DFT results

SevenNet-0 (machine-learned potential) predicts that ordered Na₀.₅Li₀.₅TaO₃ [R3] has an elastic tensor component C44 of 17.22 GPa, a maximum phonon frequency at Γ (simulation cell) of 761.2 1/cm, a Poisson's ratio (Hill) of 0.305, a longitudinal acoustic velocity (polycrystalline average) of 4.136 km s⁻¹, a polycrystalline transverse sound velocity of 2.192 km s⁻¹ and a Debye temperature derived from elastic moduli of 314.8 K.